First-principles data

When PdPtAl4 (space group P4/mmm, no. 123) is calculated with r2SCAN, the modulus of rigidity (Hill average) is 36.54 GPa, the modulus of elasticity (Hill average) is 100.4 GPa, the highest zone-center phonon frequency of the computed cell is 322.2 cm⁻¹, the excess enthalpy over a mechanical mixture of Fm-3m PdAl2 and Fm-3m PtAl2 is 2.020 meV per atom, the Poisson's ratio (Hill) is 0.373 and the aggregate compressional wave velocity VP is 5.226 km s⁻¹.